First-principles data

Q: What does DFT-r2SCAN give for a-SiO2/a-HfO2 (oxide layer: 75% Ti + 25% Sr) (remark: a learned potential made the glass)?
A: The threshold shift is -0.443 V, the added thickness is 2.46 Å and the energy per cation from its crystalline oxide is -0.286 eV.

Task: estimate the r²SCAN+rVV10 with HSE06 band edges result for Pm-3m TmIn3(100) on Fm-3m CsF(100) (remark: this method failed a lab check: a barrier's change between two metals on one substrate; 4f levels left out).
Answer: electron barrier 0.821 eV and hole barrier 6.52 eV

Task: estimate the r²SCAN+rVV10 result for the In2Se3-tet/PtTe2 vdW heterojunction.
Answer: binding energy 13.3 meV/Å², spacing 3.66 Å and interface dipole 0.0197 eV

Task: estimate the r²SCAN+rVV10 result for trigonal BiPO4(10-10)/zinc-blende AlSb(110).
Answer: shortest distance across 1.77 Å and interface dipole 0.624 eV

Task: estimate the r²SCAN+rVV10 result for hexagonal WC(10-11)/fcc Au(111), coincidence cell 2.
Answer: work of separation 3.43 J/m², shortest distance across 2.34 Å and contact potential -1.07 eV

Q: What does r²SCAN+rVV10 with HSE06 band edges give for monoclinic Ga4GeO8(001) contacted by orthorhombic NiSi(111) (remark: this method failed a lab check: a barrier's change between two metals on one substrate)?
A: The electron barrier is 0.782 eV and the hole barrier is 3.47 eV.

Q: What does r²SCAN+rVV10 give for tetragonal NdOBr(001)/orthorhombic Ta3N5(001)?
A: The work of separation is 0.340 J/m², the shortest distance across is 3.00 Å and the interface dipole is -0.604 eV.

Q: What does r²SCAN+rVV10 give for F-43m GaAs(111)B on R-3c Al2O3(0001)?
A: The work of separation is 1.41 J/m², the shortest distance across is 1.90 Å and the interface dipole is 0.453 eV.

Task: estimate the DFT-r2SCAN result for Cr2Mn3Ga in P4/mmm.
Answer: net moment 0.82 μB/atom

Task: estimate the r²SCAN+rVV10 result for hexagonal Hf(0001)/hexagonal AuSn(10-10).
Answer: work of separation 2.98 J/m², shortest distance across 2.80 Å and contact potential 0.154 eV

Q: What does r²SCAN+rVV10 with HSE06 band edges give for c-BN(110) contacted by cubic La(100) (remark: this method failed a lab check: a barrier's change between two metals on one substrate)?
A: The electron barrier is 2.62 eV and the hole barrier is 3.17 eV.

Q: What does r²SCAN+rVV10 with HSE06 band edges give for the cubic SrS(100)/orthorhombic ThS2(001) interface, coincidence cell 2?
A: The valence offset (film less substrate) is -0.970 eV and the conduction offset (film less substrate) is 0.798 eV.

Q: What does r²SCAN with hybrid band edges give for amorphous La0.7Si0.3O1.65 on 4H-SiC (remark: a learned potential made the glass; this method failed a lab check: barrier for electrons)?
A: The electron barrier is 1.49 eV.

Q: What does r²SCAN+rVV10 give for rhombohedral TlErS2(0001)/tetragonal AlInP2(100) [zincblende (110)]?
A: The work of separation is 0.366 J/m², the shortest distance across is 2.77 Å and the interface dipole is -1.09 eV.

Task: estimate the r²SCAN+rVV10 result for orthorhombic KO(010)/cubic GeTe(100).
Answer: work of separation 0.369 J/m², shortest distance across 3.22 Å and interface dipole -1.42 eV

Task: estimate the r²SCAN+rVV10 result for P63/mmc Cr2AlC(10-10) on Fm-3m Cu(100), fit 4.
Answer: work of separation 2.25 J/m², shortest distance across 2.11 Å and contact potential -0.177 eV

Q: What does r²SCAN+rVV10 give for cubic CoSi2(111)/monoclinic HfO2(10-1)?
A: The shortest distance across is 1.69 Å and the interface dipole is 1.52 eV.

Task: estimate the r²SCAN+rVV10 with HSE06 band edges result for the tetragonal CsAgO(110)/cubic ZnSe(110) interface.
Answer: valence offset (film less substrate) 0.960 eV and conduction offset (film less substrate) 1.35 eV

Task: estimate the r²SCAN+rVV10 result for orthorhombic LaAsTe(101)/cubic SrSe(100).
Answer: work of separation 0.419 J/m², shortest distance across 3.18 Å and interface dipole 0.539 eV

Task: estimate the r²SCAN+rVV10 result for CsCl-type NdHg(100)/trigonal CaCd2As2(0001), coincidence cell 2.
Answer: shortest distance across 3.03 Å and interface dipole -0.109 eV

Q: What does r²SCAN+rVV10 give for hexagonal Ti(0001)/6H SiC(10-10) (remark: this method failed a lab check: work of separation)?
A: The work of separation is 5.22 J/m².

Q: What does DFT-r2SCAN give for a film of In3Au on amorphous HfO2 (remark: a learned potential made the glass)?
A: The work function of the parted electrode is 3.96 eV and the unrelaxed work of separation is 0.572 J/m².

Q: What does DFT-r2SCAN give for Sb2ScZr3 in I4mm?
A: The net moment is 0.00 μB/atom.

Q: What does r²SCAN+rVV10 with HSE06 band edges give for the HfSe2/ZrSe2 vdW heterojunction?
A: The electron barrier from the lower sheet into the upper is 0.154 eV.